DFT (r2SCAN) gives Y2OS2 (Pnma) a formation energy per atom of -2.86 eV per atom. DFT (r2SCAN) predicts that MoReIr$_{2}$ (Cmcm) has a modulus of elasticity in shear of 229 GPa and a Young's modulus E of 569 GPa. DFT (r2SCAN) gives Sr$_{3}$Nb$_{4}$O$_{12}$ (Pmma) a V/N of 13.4 A^3/atom. hybrid DFT (HSE06) gives AgFeSe2 (Pna21) a calculated direct gap E$_{g}$^dir of 1.61 eV and a calculated E$_{gap}$ with SO coupling of 1.55 eV. In the lab, AgFeSe2 (phase not stated) shows a band gap of 0.23 eV. r2SCAN+rVV10 gives CsTaWN$_{4}$ (P6$_{3}$) a magnetic moment of 0.00 μ_B/atom. DFT (r2SCAN) gives the Mn$_{2}$Ni$_{3}$Si (11$\bar{2}$0) surface (P6$_{3}$/mmc) an electron work function of 4.14 eV. r2SCAN+rVV10 gives CsRbK2HfO4 (Ima2) a magnetic moment of 0.00 μ_B/atom. DFT (r2SCAN) gives FeRuRhGe (F$\bar{4}$3m) a V/N of 13.4 A^3/atom. DFT (r2SCAN) predicts that Li2MoO4 (R-3) has a self-trapping energy E$_{ST}$ of a hole of 0.67 eV and a STH level depth of 1.73 eV. DFT (r2SCAN) gives BaSc4Ru3Sb (P4/nmm) a modulus of elasticity in shear of 33 GPa and a Young's modulus E of 84 GPa. DFT (r2SCAN) gives KBaZrTaO$_{6}$ (P4/nmm) a modulus of elasticity in shear of 108 GPa and a Young's modulus E of 269 GPa. DFT (r2SCAN) predicts that Y$_{3}$Pt$_{8}$Ga$_{6}$ (P$\bar{6}$m2) has a V/N of 18.0 A^3/atom. DFT (r2SCAN) gives Ru$_{2}$Si$_{3}$ (Pca2$_{1}$) a magnetic moment of 0.00 μ_B/atom. DFT (r2SCAN) predicts that In$_{2}$TeS$_{2}$ (R$\bar{3}$m) has a magnetic moment of 0.00 μ_B/atom. DFT (r2SCAN) predicts that Cs$_{8}$Zr$_{4}$Ti$_{10}$TaSiAsO$_{35}$ (P1) has a magnetic moment of 0.00 μ_B/atom. DFT (PBEsol) predicts that KAu$_{5}$ (P6/mmm) has a magnetic moment of 0.00 μ_B/atom. r2SCAN, with faces that a learned potential relaxed and DFT didn't predicts that low-pressure Mg$_{3}$BN$_{3}$ has a 5 nm particle formation energy from slabs optimized with a machine learning potential rather than DFT of -0.907 eV per atom. DFT (r2SCAN) predicts that CaLaRu$_{4}$Si$_{4}$ (P4/mmm) has a modulus of elasticity in shear of 77 GPa and a Young's modulus E of 192 GPa. r2SCAN+rVV10 predicts that a neutral Se vacancy in Sr$_{3}$Zn$_{2}$As$_{2}$Se$_{2}$ (R$\bar{3}$m) (selenium-rich environment) has a defect formation enthalpy ΔH$_{f}$ of 4.89 eV. r2SCAN+rVV10 predicts that Ca$_{3}$CdZnAs$_{2}$S$_{2}$ (R3m) has a bulk modulus B of 62 GPa. DFT (r2SCAN) gives the W$_{3}$Rh$_{2}$SiC (211) surface (Fd$\bar{3}$m) a γ$_{surf}$ of 2.50 J/m². the study of adsorption in HSE06+D4 (starting from r2SCAN+rVV10's structures) gives the Ag$_{2}$AlF$_{5}$ (001) surface (Immm) (slab: large) an E$_{ads}$ of CO (HSE06+D4) of -0.50 eV. DFT (r2SCAN) predicts that the Cs$_{2}$PdTe$_{2}$ (110) surface (C2/m) has a γ$_{surf}$ of 0.20 J/m². DFT (r2SCAN) gives the (02-21) surface of ScNbFeAl3 (R-3m) a γ$_{surf}$ of 1.83 J/m².